{"compound": "*RuH2 + *H → *RuH + *H2 on Ru(0001)", "method": "rev-vdW-DF2", "length of the breaking Ru-H bond in the transition state [Å]": 2.96, "forming H–H bond length in the transition state [Å]": 1.17, "modulus of the imaginary harmonic frequency of the transition structure on a rigid slab [cm^-1]": 765, "net Bader charge of the adsorbate at the transition state [e]": -0.23, "ΔZPE‡ (forward) [eV]": -0.06}